{"compound": "Si2H6* → 2 SiH3* on O-precovered Ru(0001) (5.9 O/nm²)", "system": "1.02 nm² cell", "method": "harmonic transition-state theory on optB88-vdW//rev-vdW-DF2", "remark": "the same calculation in rev-vdW-DF2 missed its lab check on clean surfaces' barriers; an adsorbate has partly split; it may split as it lands", "log10 of the forward rate constant in s⁻¹ at 200 °C": 7.3, "log10 of the forward rate constant in s⁻¹ at 300 °C": 8.3, "log10 of the forward rate constant in s⁻¹ at 400 °C": 9.0}
{"compound": "*OOH → *O2 + *H over W(110)", "method": "harmonic transition-state theory on RPBE//rev-vdW-DF2", "remark": "only an estimate, as no saddle converged", "log10 of the forward rate constant in s⁻¹ at 200 °C": 11.9, "log10 of the forward rate constant in s⁻¹ at 300 °C": 12.1, "log10 of the forward rate constant in s⁻¹ at 400 °C": 12.2}
{"compound": "the reaction Si2H6* → SiH3SiH2* + H* on Mo(110) precovered with 10.7 F per nm²", "system": "1.12 nm² cell", "method": "harmonic transition-state theory on rev-vdW-DF2", "remark": "this method missed its lab check on clean surfaces' barriers; the layer rearranges into a higher form than its reference, and a lower one may exist; an adsorbed state may be short-lived; it may split as it lands; the layer has a lower arrangement that the search missed", "log10 of the forward rate constant in s⁻¹ at 200 °C": 11.4, "log10 of the forward rate constant in s⁻¹ at 300 °C": 11.6, "log10 of the forward rate constant in s⁻¹ at 400 °C": 11.6}
{"compound": "MoI4* dissociation to MoI3* and I* on Mo/Si-terminated t-MoSi2(110)", "method": "harmonic transition-state theory on r²SCAN+rVV10//rev-vdW-DF2", "remark": "the same calculation in rev-vdW-DF2 missed its lab check on barriers; the saddle has no imaginary mode on a rigid slab", "log10 of the forward rate constant in s⁻¹ at 200 °C": 6.9, "log10 of the forward rate constant in s⁻¹ at 300 °C": 8.0, "log10 of the forward rate constant in s⁻¹ at 400 °C": 8.7, "log10 of the reverse rate constant in s⁻¹ at 300 °C, per site at unit coverages": 11.9, "log10 of the reaction probability per incident gas molecule at 300 °C": 0.0}
{"compound": "reaction Co(EtCp)2* + H* → Co(EtCp)* + EtCpH* on Al/Co-terminated CoAl(110)", "system": "EtCpH: 1-ethylcyclopentadiene", "method": "harmonic transition-state theory on rev-vdW-DF2", "remark": "this method missed its lab check on barriers; DFT didn't follow the whole path", "log10(k_f/s⁻¹) at 200 °C, per site at unit coverages": -0.6, "log10(k_f/s⁻¹) at 300 °C, per site at unit coverages": 1.8, "log10(k_f/s⁻¹) at 400 °C, per site at unit coverages": 3.5, "log10 of the reverse rate constant in s⁻¹ at 300 °C, per site at unit coverages": -6.4}
{"compound": "*SiBr3I → *SiBr2I + *Br on C54-TiSi2(111) (Si-terminated)", "method": "harmonic transition-state theory on r²SCAN+rVV10//rev-vdW-DF2", "remark": "the same calculation in rev-vdW-DF2 missed its lab check on barriers", "log10 of the forward rate constant in s⁻¹ at 200 °C": 8.1, "log10 of the forward rate constant in s⁻¹ at 300 °C": 8.9, "log10 of the forward rate constant in s⁻¹ at 400 °C": 9.4, "log10 of the reverse rate constant in s⁻¹ at 300 °C, per site at unit coverages": -0.8, "log10 of the reaction probability per incident gas molecule at 300 °C": -4.2}
{"compound": "NH2(a) → NH(a) + H(a) on the (110) face of CsCl-prototype RuSi terminated by both Ru and Si", "method": "harmonic transition-state theory on RPBE//rev-vdW-DF2", "log10 of the forward rate constant in s⁻¹ at 200 °C": 1.6, "log10 of the forward rate constant in s⁻¹ at 300 °C": 3.6, "log10 of the forward rate constant in s⁻¹ at 400 °C": 5.0, "log10 of the reverse rate constant in s⁻¹ at 300 °C, per site at unit coverages": 4.2}
{"compound": "the reaction Ir(EtCp)(cod)* → Ir(EtCp)* + cod* on Ir(111)", "system": "cod: 1,5-cyclooctadiene", "method": "harmonic transition-state theory on RPBE//rev-vdW-DF2", "remark": "DFT didn't follow the whole path; the reactant is unbound in this method, so this means little", "log10 of the forward rate constant in s⁻¹ at 200 °C": -10.9, "log10 of the forward rate constant in s⁻¹ at 300 °C": -6.7, "log10 of the forward rate constant in s⁻¹ at 400 °C": -3.7}